When the (11-20) GeSi5 surface in No. 156 (5.9 Å thick hydrogen-passivated film) is calculated with PBE, the slab thickness between the outermost non-H nuclei is 3.933 Å and the shortest distance between non-H atoms is 2.353 Å. When GeSn2SiO8 in No. 10 is calculated with r2SCAN, the volume per atom is 10.3 Å³/atom. We ran PBE on C11b NbSi2 in No. 139 and found that its DOS within ~0.4 eV of E_F is 0.347 states/eV per atom. When Hf3S3TeSe2 in No. 12 is calculated with LDA (remark: doubtful: it includes the strain energy of another functional's geometry), the enthalpy of formation is -1.48 eV/atom. We ran PBEsol+D3 on a nanosheet of BiTeI in No. 186 (2 layers thick) and found that its orientationally averaged effective hole mass (harmonic average) is 0.901 m₀. We ran MS2 on rock-salt LaTe (remark: doubtful: it includes the strain energy of another functional's geometry) and found that its enthalpy of formation is -1.68 eV/atom. In the lab, it shows a formation enthalpy of -279.2 kJ/mol, or -1.447 eV/atom (298 K, Knudsen effusion mass spectrometry). When a (100) thin film of WMoGe2Si2 (around 8 Å in thickness, indices relative to the ordered structure's axes) is calculated with PBEsol, the calculated electronic band gap is 0.00 eV. We ran MACE-MPA-0 (machine-learned potential) on the (010) surface of Ta2O5 in Cmmm (19.5 Å film) and found that its surface energy is 0.69 J m-2.